Calculated properties

Formula & System & Method & Remark & Result \\
\hline
gaseous WOCl4(NHMe2) & name: tetrachloro(dimethylamine)oxotungsten & binary-encounter-Bethe (BEB) theory on G0W0 levels//ωB97X-D3(BJ) & not checked against measurements & maximum total ionisation cross section by electron impact 28.3 Å²; position of the maximum in the electron ionisation cross-section 73 eV \\
gaseous Ga(EtCp)Me & name: (ethylcyclopentadienyl)(methyl)gallium & binary-encounter-Bethe (BEB) theory on G0W0 levels//ωB97X-D3(BJ) & this method missed its lab check & maximum total ionisation cross section by electron impact 25.0 Å² \\
gaseous Ir(EtCp)(cod) & name: (1,5-cyclooctadiene)(ethylcyclopentadienyl)iridium & binary-encounter-Bethe (BEB) theory on G0W0 levels//ωB97X-D3(BJ) & not checked against measurements & maximum total ionisation cross section by electron impact 49.2 Å²; position of the maximum in the electron ionisation cross-section 70 eV \\
gaseous TiCl3(SMe) & name: trichloro(methanethiolato)titanium & binary-encounter-Bethe (BEB) theory on G0W0 levels//ωB97X-D3(BJ) & not checked against measurements & maximum total ionisation cross section by electron impact 20.4 Å²; position of the maximum in the electron ionisation cross-section 69 eV \\
gaseous Pd(NH2)(acac) & name: (acetylacetonato)(amido)palladium & binary-encounter-Bethe (BEB) theory on G0W0 levels//ωB97X-D3(BJ) & not checked against measurements & maximum total ionisation cross section by electron impact 25.6 Å²; position of the maximum in the electron ionisation cross-section 80 eV \\
gaseous Hf(MeCp) & name: (methylcyclopentadienyl)hafnium & binary-encounter-Bethe (BEB) theory on G0W0 levels//ωB97X-D3(BJ) & not checked against measurements & maximum total ionisation cross section by electron impact 22.0 Å²; position of the maximum in the electron ionisation cross-section 62 eV \\
gaseous Ta(NtBu)(NH2)3 & name: triamido(tert-butylimido)tantalum & binary-encounter-Bethe (BEB) theory on G0W0 levels//ωB97X-D3(BJ) & not checked against measurements & maximum total ionisation cross section by electron impact 28.8 Å²; position of the maximum in the electron ionisation cross-section 72 eV \\
gaseous Ir(Me-amd) & name: (N,N'-dimethylacetamidinato)iridium & binary-encounter-Bethe (BEB) theory on G0W0 levels//ωB97X-D3(BJ) & not checked against measurements & maximum total ionisation cross section by electron impact 27.2 Å²; position of the maximum in the electron ionisation cross-section 67 eV \\
gaseous Si(SiMe3)Cl3 & name: trichloro(trimethylsilyl)silane & binary-encounter-Bethe (BEB) theory on Hartree-Fock orbitals with an ωB97M-V threshold & this method missed its lab check & maximum total ionisation cross section by electron impact 23.1 Å² \\
gaseous CuMe2 & name: dimethylcopper & binary-encounter-Bethe (BEB) theory on G0W0 levels//ωB97X-D3(BJ) & not checked against measurements & maximum total ionisation cross section by electron impact 10.0 Å²; position of the maximum in the electron ionisation cross-section 92 eV \\
gaseous tBuF & name: tert-butyl fluoride & binary-encounter-Bethe (BEB) theory on G0W0 levels//ωB97X-D3(BJ) & this method missed its lab check & maximum total ionisation cross section by electron impact 12.1 Å² \\
gaseous Ni(MeCp)F & name: fluoro(methylcyclopentadienyl)nickel & binary-encounter-Bethe (BEB) theory on G0W0 levels//ωB97X-D3(BJ) & not checked against measurements & maximum total ionisation cross section by electron impact 18.2 Å²; position of the maximum in the electron ionisation cross-section 89 eV \\